First-principles data

Crystal	Symmetry	System	Theory	Remark	Surface energy σ [J m⁻²]
InI	Cmcm	(100) surface, 7.1 Å film	r2SCAN	-	0.18
scheelite ZrGeO4	-	(001) surface plane, 7.9 Å film	PBE	doubtful: it includes the strain energy of another functional's geometry	0.77